Computed values

[r2SCAN+rVV10] one F atom on free-standing graphene with a six-atom hole (one ring) whose 6 rim atoms each carry one H (remark: not checked against measurements; roughly relaxed, and needn't be a minimum or a saddle): energy relative to the free atom (held at the neck of the widest channel) = -2.67 eV
[r2SCAN+rVV10] organosilicate glass (SiCOH) with one methyl group to each Si (modelled as Si22C22O33H66), reaction Si-CH3 + H2 → Si-H + CH4 of one molecule with one Si-CH3 bond, at one 1.85 Å bond picked for a low product, with the attacked Si bonded to 3 O and 1 C, and the leaving C to 3 H and 1 Si at angles of 110°, 110° and 113° to the bond, in the product (remark: the glass is a bond-switching model): net Bader charge of the silicon atom under attack = 3.12 e, net Bader charge on the reacting molecule's attacking H = -0.68 e
[DFT-r2SCAN] monoclinic (P21/c) ZrO2 with Y on 6.25% of the cation sites, Ga on 6.25% of the cation sites and compensating vacancies on 3.12% of the O sites, stress-free, one quasi-random Zr28Y2Ga2O62 cell (remark: not checked against measurements): tr(ε_∞)/3 = 4.69
[HISS] beta-Si3N4 (space group P63/m), P on N's site, on the N site with 3 Si neighbours at a mean 1.74 Å, net spin 1 μB at charge +1 and 0 μB at charge 0, in a metastable form at charge +1 (remark: one charge is never the lowest (negative U); such values missed their lab check): vertical emission energy for radiative electron capture at charge state +1 = 4.22 eV, optical ionization energy (vertical) for electron detrapping from charge 0 = 6.44 eV, classical (Franck-Condon) emission energy for radiative hole capture at charge 0 = 0.19 eV, vertical photoionisation energy for hole release from charge state +1 = 2.41 eV
[LAK on r2SCAN geometries] a-InGaZnO4 cooled at a rate of 3 × 10¹² K/s, In atom (bonded to 5 O; 2.79 Å from the defect) at an O vacancy holding one H (charge +1; as H on metal; the missing O was bonded to 2 In, 1 Ga and 1 Zn; nearest metals In at 2.1 Å, Zn at 2.2 Å, Ga at 2.2 Å, In at 2.8 Å and Ga at 3.3 Å) (remark: such values missed their lab check, which had only other elements; a learned potential made the glass; includes a lasting rearrangement of the glass): ¹¹⁵In quadrupolar coupling constant C_Q = -307 MHz
[DFT-r2SCAN] RuAl (space group Pm-3m, no. 221), molybdenum replacing ruthenium: relaxation volume in a 216-site supercell = 4.8 Å^3, minimum interatomic distance between the defect atom and Ru = 2.65 Å, off-centre displacement of the Mo defect atom from its site = 0.19 Å, Bader net charge of the molybdenum atom forming the defect = -0.12 e
[r2SCAN + a Boltzmann size-effect model] MgAl2 (space group I4_1/amd, no. 141), monocrystalline, zero surface specularity, mean over crystallographic orientations (remark: not checked against measurements; its bulk resistivity comes from a calculation that missed its lab check): resistivity of a 5 nm wide square wire at 295 K = 20.8 μΩ·cm, resistivity of a 10 nm wide square wire at 295 K = 13.2 μΩ·cm, resistivity of a 20 nm wide square wire at 295 K = 9.35 μΩ·cm, resistivity of a 50 nm wide square wire at 295 K = 7.06 μΩ·cm
[r2SCAN + T-matrix and Boltzmann transport] MgO, sodium replacing magnesium, charge state -1, free-carrier scattering neglected, defect concentration 1 × 10²⁰ cm⁻³ (remark: this method missed its lab check on dopants that give free carriers; the defect's scattering is probably a little low): phonon thermal conductivity degradation (T = 300 K) = 6.8 %, additional thermal resistivity at 300 K = 1.4 m K/kW
[r2SCAN+rVV10//rev-vdW-DF2] the reaction Co(CH2CHCH2)(CO)3* → Co(CO)3* + CH2CHCH2* on Co/Si-terminated CoSi(100) (remark: the same calculation in rev-vdW-DF2 missed its lab check; the energy of spin polarization is rev-vdW-DF2's; the slab's lower magnetic state isn't used): E_a from the adsorbed reactant = 1.34 eV
[rev-vdW-DF2//r2SCAN+rVV10] TiN(111), with a full layer of O in the places of the next N, after adsorbing 12.9 Cl per nm², cell area 0.93 nm² (remark: a rebuilt layer, which a real surface needn't reach): work function (WF) = 6.96 eV, change in surface work function compared with the surface before modification = 1.15 eV
[r2SCAN+rVV10] amorphous SiN:H network in which H makes up 20% of the atoms (Si44N62H26 cell), reaction Si-H + CH3OH → Si-OCH3 + H2 of one molecule with one Si-H bond, local environment of one 1.49 Å bond selected for low product-state energy: target Si linked to 1 H and 3 N, outgoing H to 1 Si (remark: barely checked against measurements; the glass is a bond-switching model; probably about 0.2 eV too low, to judge by coupled cluster on molecules): transition-state energy relative to the gas-phase molecule and pristine glass = 1.36 eV, energy barrier relative to the most stable pre-reaction complex at the bond = 2.10 eV
[DFT-r2SCAN] β-Ga2O3 (space group C2/m), F on O's site next to interstitial H, in its lowest form at each charge (remark: the pair may not be bound; not checked against measurements): (0/2+) transition level above the valence band = 2.91 eV, ∂(ε(+2/0) − E_VBM)/∂P = 10 meV/GPa, linear pressure coefficient of E_CBM − ε(+2/0) = 35 meV/GPa
[PBE0-D3(BJ) on r2SCAN+rVV10 geometries] amorphous TiO2, reaction Ti-O + H2O → Ti-OH + H-O of one molecule with one Ti-O bond, at one 1.77 Å bond picked as typical, with the attacked Ti bonded to 6 O, and the leaving O to 2 Ti at an angle of 155° to the bond (remark: a learned potential made the glass): computed electronic gap of the cell at k = 0 before the gas molecule enters = 4.97 eV, computed supercell band gap at Γ with the unreacted molecule nearby = 5.00 eV
[RPBE ΔSCF on r2SCAN+rVV10 geometries] clean Ru(0001), N atom (bonded to 2 C and Ti, and to Ru of the surface; one of 3 alike) of intact adsorbed Ti(NMe2)4, coverage 0.99 × 10¹⁴ cm⁻² (remark: not checked against measurements): Fermi-referenced N 1s BE plus the adsorbate-free surface's work function, minus the 1s BE of nitrogen bonded to 2 C and Ti in gas-phase TDMAT = 0.75 eV
[DFT-HSE06] Si, tantalum interstitial, charge +2, spin 3/2, about Td symmetry, nucleus: Si with 4 Si at 2.35 to 2.44 Å and 1 Ta at 2.79 Å, 2.79 Å from the atom with the most spin, mean of 6 alike (remark: sensitive to the k-mesh; the isotropic part lacks core polarization): isotropic ²⁹Si hyperfine parameter A_iso = -1.75 MHz, anisotropic part b of the silicon-29 hyperfine interaction (where A∥ = a + 2b) = -4.89 MHz
[LAK on r2SCAN geometries] amorphous In-Ga oxide (In:Ga = 1:5), In atom (neighbours O at 2.06, 2.12, 2.16, 2.17, 2.27 and 2.36 Å; nearest metal Ga at 3.06 Å; 4.3 Å from the defect) at an O vacancy holding one H (charge 0; as H on metal; the missing O was bonded to 1 In and 2 Ga; nearest metals Ga at 1.8 Å, In at 2.1 Å, Ga at 2.7 Å, Ga at 3.5 Å and Ga at 3.6 Å) (remark: not checked against measurements; a learned potential made the glass; it may ionize in a larger cell; the isotropic part lacks core polarization; this form is never the stable one in HSE06): isotropic ¹¹⁵In HFCC = 139 MHz, principal ¹¹⁵In hyperfine coupling constant of least magnitude = 138 MHz, ¹¹⁵In hyperfine interaction along the principal axis of second-strongest coupling = 138 MHz, strongest principal hyperfine coupling to the indium-115 nucleus = 142 MHz